{"formula": "orthorhombic NOP", "sg": "I2_12_12_1", "xc": "LDA", "volume [Å³ per atom]": 12.2}